Simulation summary

When the reaction RuO(PhEt)* → Ru(PhEt)* + O* on Ru(0001) (PhEt: ethylbenzene) is calculated with rev-vdW-DF2 (remark: this method missed its lab check), the ETS − EIS, with the adsorbed reactant as initial state is 0.15 eV.
When the reaction MoI2* → MoI* + I* on Mo(111) is calculated with optB88-vdW//rev-vdW-DF2 (remark: the same calculation in rev-vdW-DF2 missed its lab check), the ETS − EIS, with the adsorbed reactant as initial state is 0.32 eV.